Calculated properties

## Sc11Ga20ReO48 [F222]
r2SCAN results
formation energy: -2.6 eV per atom

## alpha-vanadium pentoxide (0 0 1)
r²SCAN+U results
adsorption energy of H on an anion: -0.64 eV

## Mg8AgBe7Si16P32 [I-4]
r2SCAN results
remark: the magnetic order is undecided
magnetic moment: 0.0 μB per atom

## SrRh4Ge6 [I-42m]
r2SCAN results
mean energy of a set of vacancies: 1.29 eV